According to HSE06 (partly with r²SCAN force constants) + T-matrix and Boltzmann transport, zinc incorporated on the aluminum sublattice in zinc blende AlP (space group F-43m, #216) (charge state -1, free-carrier scattering neglected, defect concentration 1 × 10²⁰ cm⁻³) (remark: the same calculation in r2SCAN missed its lab check on dopants that give free carriers; the defect's scattering is probably a little low) has a LTC at room temperature with the defect modelled solely by changes in interatomic force constants of 88.1 W/m·K.
According to PBEsol (partly with r²SCAN force constants) + T-matrix and Boltzmann transport, a lithium interstitial defect in 4H-SiC (polytype 4H, defect charge +1, defect conc. 1E20/cm3, excl. free-carrier scattering, directional avg.) (remark: the same calculation in r2SCAN missed its lab check on dopants that give free carriers; the defect's scattering is probably a little low) has a κ_lat at room temperature with defect-induced IFC changes alone (defect mass set to zero) of 349 W/m·K.
According to PBEsol (partly with r²SCAN force constants) + T-matrix and Boltzmann transport, Sn on Al's site in wurtzite AlN (space group P63mc) (charge -1, no free-carrier scattering, 1e20 defects/cm³, averaged over directions) (remark: the same calculation in r2SCAN missed its lab check on dopants that give free carriers; the defect's scattering is probably a little low) has a LTC at room temperature with the defect modelled solely by changes in interatomic force constants of 114 W/m·K.
According to r²SCAN + T-matrix and Boltzmann transport, Ag on Si's site in diamond cubic Si (space group Fd-3m) (charge +1, no free-carrier scattering, 1e20 defects/cm³) (remark: this method missed its lab check on dopants that give free carriers; may not be converged in the phonon mesh; rough, as its electronic state depends on the k-points; sensitive to a small gap between the defect's levels) has a phonon thermal conductivity at room temperature with mean free paths limited to 20 nm by boundary scattering of 11.5 W/m·K, a phonon thermal conductivity at room temperature with mean free paths limited to 100 nm by boundary scattering of 18.6 W/m·K and a phonon thermal conductivity at room temperature with mean free paths limited to 1000 nm by boundary scattering of 23.8 W/m·K.
At the HSE06 (partly with r²SCAN force constants) + T-matrix and Boltzmann transport level, bismuth incorporated on the phosphorus sublattice in zinc blende InP (space group F-43m, #216) (uncharged) (remark: the same calculation in r2SCAN missed its lab check) shows a lattice thermal conductivity κL (300 K, 1e17 defects/cm³) of 70.0 W/m·K, a phonon heat conductivity for 1 × 10¹⁸ defects per cubic centimetre at room temperature of 61.7 W/m·K, a lattice thermal conductivity κl (300 K, 1e19 defects/cm³) of 44.3 W/m·K, a κ_latt(300 K) at a defect concentration of 1×10²⁰ cm⁻³ of 24.1 W/m·K and a κph (T = 300 K, n_def = 1 × 10²¹ cm⁻³) of 9.18 W/m·K.
According to r²SCAN + T-matrix and Boltzmann transport, a lithium interstitial defect in c-BN (charge state +1, free-carrier scattering neglected) (remark: this method missed its lab check on dopants that give free carriers; the defect's scattering is probably a little low) has a lattice thermal conductivity κL (300 K, 1e17 defects/cm³) of 814 W/m·K, a phonon heat conductivity for 1 × 10¹⁸ defects per cubic centimetre at room temperature of 811 W/m·K, a lattice thermal conductivity κl (300 K, 1e19 defects/cm³) of 779 W/m·K, a κ_latt(300 K) at a defect concentration of 1×10²⁰ cm⁻³ of 606 W/m·K and a κph (T = 300 K, n_def = 1 × 10²¹ cm⁻³) of 321 W/m·K.
At the HSE06 (partly with r²SCAN force constants) + T-matrix and Boltzmann transport level, Se on O's site in wurtzite ZnO (space group P63mc) (neutral, 1e20 defects/cm³, averaged over directions) (remark: the same calculation in r2SCAN missed its lab check) shows a lattice thermal conductivity κL at room temperature in the mass-only approximation for defect scattering of 46.5 W/m·K and a LTC at room temperature with the defect modelled solely by changes in interatomic force constants of 42.1 W/m·K.
At the HSE06 (partly with r²SCAN force constants) + T-matrix and Boltzmann transport level, a copper interstitial defect in diamond-cubic Ge (space group Fd-3m, #227) (charge state +1, free-carrier scattering neglected, defect concentration 1 × 10²⁰ cm⁻³) (remark: the same calculation in r2SCAN missed its lab check on dopants that give free carriers; rough, as an atom is too loosely held to be harmonic; rough, as it relaxed to another structure than r2SCAN's; that move may be an artifact of one k-point) shows a phonon thermal conductivity at room temperature with mean free paths limited to 20 nm by boundary scattering of 6.92 W/m·K, a phonon thermal conductivity at room temperature with mean free paths limited to 100 nm by boundary scattering of 12.9 W/m·K and a phonon thermal conductivity at room temperature with mean free paths limited to 1000 nm by boundary scattering of 20.3 W/m·K.
At the PBEsol (partly with r²SCAN force constants) + T-matrix and Boltzmann transport level, mercury incorporated on the gallium sublattice in alpha-GaN (defect charge -1, conc. 1E20 cm-3, w/o free-carrier scattering, directional avg.) (remark: the same calculation in r2SCAN missed its lab check on dopants that give free carriers; the defect's scattering is probably a little low; from a small supercell, whose images affect the defect strongly) shows a phonon thermal conductivity at room temperature with mean free paths limited to 20 nm by boundary scattering of 16.2 W/m·K, a phonon thermal conductivity at room temperature with mean free paths limited to 100 nm by boundary scattering of 35.0 W/m·K and a phonon thermal conductivity at room temperature with mean free paths limited to 1000 nm by boundary scattering of 57.6 W/m·K.
At the PBEsol (partly with r²SCAN force constants) + T-matrix and Boltzmann transport level, manganese incorporated on the aluminum sublattice in alpha-Al2O3 (q = +1, S = 3/2, without phonon–carrier scattering, n_def = 1×10²⁰ cm⁻³) (remark: the same calculation in r2SCAN missed its lab check on dopants that give free carriers; the defect's scattering is probably a little low; leaves out scattering by the defect's spin or reorientation) shows a κL (⊥ c, 300 K) of 33.2 W/m·K and a lattice thermal conductivity along the c axis at room temperature of 33.9 W/m·K.
According to PBEsol (partly with r²SCAN force constants) + T-matrix and Boltzmann transport, P on Ga's site in α-Ga2O3 (space group R-3c) (charge +2, no free-carrier scattering, averaged over directions) (remark: the same calculation in r2SCAN missed its lab check on dopants that give free carriers; the defect's scattering is probably a little low) has a lattice thermal conductivity κL (300 K, 1e17 defects/cm³) of 15.3 W/m·K, a phonon heat conductivity for 1 × 10¹⁸ defects per cubic centimetre at room temperature of 15.2 W/m·K, a lattice thermal conductivity κl (300 K, 1e19 defects/cm³) of 15.1 W/m·K, a κ_latt(300 K) at a defect concentration of 1×10²⁰ cm⁻³ of 14.0 W/m·K and a κph (T = 300 K, n_def = 1 × 10²¹ cm⁻³) of 9.83 W/m·K.
At the HSE06 (partly with r²SCAN force constants) + T-matrix and Boltzmann transport level, a substitutional fluorine atom in cubic diamond (C) (neutral charge state, 1 unpaired electron, defect concentration 1 × 10²⁰ cm⁻³) (remark: the same calculation in r2SCAN missed its lab check; leaves out scattering by the defect's spin or reorientation; from a small supercell, whose images affect the defect strongly) shows a phonon thermal conductivity at room temperature with mean free paths limited to 20 nm by boundary scattering of 62.8 W/m·K, a phonon thermal conductivity at room temperature with mean free paths limited to 100 nm by boundary scattering of 163 W/m·K and a phonon thermal conductivity at room temperature with mean free paths limited to 1000 nm by boundary scattering of 319 W/m·K.
According to r²SCAN + T-matrix and Boltzmann transport, beryllium incorporated on the indium sublattice in zinc blende InAs (space group F-43m, #216) (charge state -1, free-carrier scattering neglected, defect concentration 1 × 10²⁰ cm⁻³) (remark: this method missed its lab check on dopants that give free carriers; the defect's scattering is probably a little low; the host's gap nearly or wholly closes in this functional) has a phonon thermal conductivity at room temperature with mean free paths limited to 20 nm by boundary scattering of 2.73 W/m·K, a phonon thermal conductivity at room temperature with mean free paths limited to 100 nm by boundary scattering of 5.57 W/m·K and a phonon thermal conductivity at room temperature with mean free paths limited to 1000 nm by boundary scattering of 11.0 W/m·K.
According to HSE06 (partly with r²SCAN force constants) + T-matrix and Boltzmann transport, phosphorus incorporated on the oxygen sublattice in bixbyite In2O3 (1×10²⁰ cm⁻³ defects in the +1 charge state, P displaced from the lattice site on relaxation, without phonon–carrier scattering) (remark: the same calculation in r2SCAN missed its lab check on dopants that give free carriers; the defect's scattering is probably a little low) has a LTC at room temperature with the defect modelled solely by changes in interatomic force constants of 10.3 W/m·K.
At the HSE06 (partly with r²SCAN force constants) + T-matrix and Boltzmann transport level, lead incorporated on the germanium sublattice in zinc blende GeSi (ordered cell, neutral defect) (remark: the same calculation in r2SCAN missed its lab check; the real, disordered material conducts heat much less well) shows a lattice thermal conductivity κL (300 K, 1e17 defects/cm³) of 131 W/m·K, a phonon heat conductivity for 1 × 10¹⁸ defects per cubic centimetre at room temperature of 119 W/m·K, a lattice thermal conductivity κl (300 K, 1e19 defects/cm³) of 88.7 W/m·K, a κ_latt(300 K) at a defect concentration of 1×10²⁰ cm⁻³ of 44.3 W/m·K and a κph (T = 300 K, n_def = 1 × 10²¹ cm⁻³) of 15.3 W/m·K.
At the PBEsol (partly with r²SCAN force constants) + T-matrix and Boltzmann transport level, the P vacancy in zinc blende BP (charge state +1, free-carrier scattering neglected) (remark: the same calculation in r2SCAN missed its lab check on dopants that give free carriers; from a small supercell, whose images affect the defect strongly; a lower structure may have been missed; this charge state may not be the stable one) shows a lattice thermal conductivity κL (300 K, 1e17 defects/cm³) of 492 W/m·K, a phonon heat conductivity for 1 × 10¹⁸ defects per cubic centimetre at room temperature of 466 W/m·K, a lattice thermal conductivity κl (300 K, 1e19 defects/cm³) of 334 W/m·K, a κ_latt(300 K) at a defect concentration of 1×10²⁰ cm⁻³ of 141 W/m·K and a κph (T = 300 K, n_def = 1 × 10²¹ cm⁻³) of 45.0 W/m·K.